Calculated properties

formula, space group, case, method, remark, result
α-tellurium(IV) oxide, -, "Au in an interstitial position (Au_i), under the most favourable growth conditions for the dopant, Δμ_Au = 0 eV relative to the elemental phase", r2SCAN with HSE06 band edges, a lower state may be missing; not checked against measurements, formation energy with Fermi level at valence band top (charge +2) -0.28 eV; formation energy with Fermi level at valence band top (charge +1) 0.87 eV; formation energy with Fermi level at valence band top (charge 0) 3.87 eV; formation energy with Fermi level at valence band top (charge -1) 5.88 eV; formation energy with Fermi level in mid gap 2.96 eV
orthorhombic lead(II) zirconate, -, "Mn in an interstitial position (Mn_i), under the most favourable growth conditions for the dopant, Δμ_Mn = -1.7 eV relative to the elemental phase", r2SCAN with HSE06 band edges, a lower state may be missing; not checked against measurements, formation energy with Fermi level at valence band top (charge -2) 11.45 eV; formation energy with Fermi level at valence band top (charge -3) 15.32 eV; formation energy with Fermi level at valence band top (charge -4) 18.59 eV; formation energy with Fermi level in mid gap 0.90 eV
zircon-type hafnium(IV) silicate, -, "Mn in an interstitial position (Mn_i), under the most favourable growth conditions for the dopant, Δμ_Mn = -0.03 eV relative to the elemental phase", r2SCAN with HSE06 band edges, a lower state may be missing; not checked against measurements, formation energy with Fermi level at valence band top (charge +2) -4.14 eV; formation energy with Fermi level at valence band top (charge +1) 0.01 eV; formation energy with Fermi level at valence band top (charge 0) 5.58 eV; formation energy with Fermi level at valence band top (charge -1) 11.33 eV; formation energy with Fermi level at valence band top (charge -2) 17.28 eV; formation energy with Fermi level at valence band top (charge -3) 23.43 eV
Al8SbAs7, F-43m, "Br on Sb's site, an ordered alloy, in the growth that favours it most, with chemical potentials relative to the elements of -1.67 eV for Br and -0.54 eV for Sb", r2SCAN with HSE06 band edges, not checked against measurements, formation energy with Fermi level at valence band top (charge +2) -0.28 eV; formation energy with Fermi level at valence band top (charge +1) 1.15 eV; formation energy with Fermi level at valence band top (charge 0) 2.45 eV; formation energy with Fermi level in mid gap 1.37 eV
In4AsP3, No. 215, "Te substitutional on P (Te_P), alloy with ordered site occupancies, growth conditions best suited to forming the defect, μ_Te − μ_Te(elemental) = -0.88 eV, μ_P − μ_P(elemental) = -0.7 eV", r2SCAN+rVV10 with HSE06 band edges, not checked against measurements, formation energy with Fermi level at valence band top (charge +1) -0.59 eV; formation energy with Fermi level in mid gap -0.01 eV
rhombohedral perovskite lanthanum aluminium oxide, -, "Ta in an interstitial position (Ta_i), under the most favourable growth conditions for the dopant, Δμ_Ta = 0 eV relative to the elemental phase", r2SCAN with HSE06 band edges, a lower state may be missing; the guest may have taken a host atom's site; an unsure finite-size correction; not checked against measurements, formation energy with Fermi level at valence band top (charge +5) -7.98 eV; formation energy with Fermi level at valence band top (charge +4) -4.71 eV; formation energy with Fermi level in mid gap 5.32 eV
rock-salt PbSe, Fm-3m, "Sr on Pb's site, in the growth that favours it most, with chemical potentials relative to the elements of -3.46 eV for Sr and 0 eV for Pb", r2SCAN+rVV10 with HSE06 band edges, not checked against measurements, formation energy with Fermi level at valence band top (charge 0) 0.13 eV; formation energy with Fermi level in mid gap 0.13 eV
GaAlSb2, P-4m2, "interstitial Zn, an ordered alloy, in the growth that favours it most, with chemical potentials relative to the elements of 0 eV for Zn", r2SCAN+rVV10 with HSE06 band edges, a lower state may be missing; not checked against measurements, formation energy with Fermi level at valence band top (charge +2) 1.19 eV; formation energy with Fermi level at valence band top (charge 0) 1.75 eV
hafnium zirconate (HfZrO4), No. 4, "Re substitutional on Hf (Re_Hf), alloy with ordered site occupancies, growth conditions best suited to forming the defect, μ_Re − μ_Re(elemental) = 0 eV, μ_Hf − μ_Hf(elemental) = -6.48 eV", r2SCAN with HSE06 band edges, not checked against measurements, formation energy with Fermi level at valence band top (charge -3) 14.74 eV; formation energy with Fermi level at valence band top (charge -4) 19.95 eV; formation energy with Fermi level in mid gap 1.18 eV
tritantalum pentanitride (Ta3N5), No. 63, "K in an interstitial position (K_i), with the chemical potential of potassium at -0.75 eV with respect to the elemental reference phase", r2SCAN with HSE06 band edges, a lower state may be missing; not checked against measurements, formation energy with Fermi level at valence band top (charge +1) -0.26 eV; formation energy with Fermi level in mid gap 0.88 eV
MgZn7Se8, No. 216, "Cd substitutional on Zn (Cd_Zn), ordered alloy, Wyckoff position 4b coordinated by 4 Se atoms at 2.47 Å on average, in the growth limit that minimizes the defect formation energy, with Cd and Zn chemical potentials of 0 and -0.17 eV referenced to the pure elements", r2SCAN with HSE06 band edges, not checked against measurements, formation energy with Fermi level at valence band top (charge 0) 0.07 eV; formation energy with Fermi level in mid gap 0.07 eV
MgZn3Se4, No. 215, "Nb substitutional on Mg (Nb_Mg), alloy with ordered site occupancies, growth conditions best suited to forming the defect, μ_Nb − μ_Nb(elemental) = -0.35 eV, μ_Mg − μ_Mg(elemental) = -1.41 eV", r2SCAN with HSE06 band edges, not checked against measurements, formation energy with Fermi level at valence band top (charge +2) -0.59 eV; formation energy with Fermi level at valence band top (charge +1) 0.13 eV; formation energy with Fermi level at valence band top (charge 0) 2.60 eV; formation energy with Fermi level at valence band top (charge -1) 5.79 eV; formation energy with Fermi level in mid gap 1.45 eV